- tetragonal ZnMgSe2 [P-4m2], point defect Sn_Zn, ordered alloy, elemental reference states for all atomic chemical potentials: rev-vdW-DF2 with HSE06 band edges (remark: not checked against measurements) ΔH_f (E_F = E_VBM + E_g/2) 1.63 eV, energetically most favorable charge state, Fermi level halfway between VBM and CBM 1 e
- tetragonal BaTiO3 [P4mm], Ce on Ba's site, with the pure elements as reservoirs: r2SCAN with HSE06 band edges (remark: the perfect host is probably unstable at 0 K; not checked against measurements) ΔH_f (E_F = E_VBM + E_g/2) -2.65 eV, energetically most favorable charge state, Fermi level halfway between VBM and CBM 2 e
- Al2MgO4 spinel [Fd-3m], point defect Sn_Mg, each chemical potential set to the energy per atom of the pure element: r2SCAN with HSE06 band edges (remark: not checked against measurements) ΔH_f (E_F = E_VBM + E_g/2) 5.19 eV, energetically most favorable charge state, Fermi level halfway between VBM and CBM 2 e